DFT results

symmetric Σ7 (321)[-111] tilt grain boundary in NiAl (CsCl structure) decorated with Cu on Al sites, areal solute density 1.09 atoms/nm²
functional: DFT (PBEsol)
remark: not checked against measurements
lowest segregation energy relative to the same kind of site in bulk NiAl (negative if bound): -0.36 eV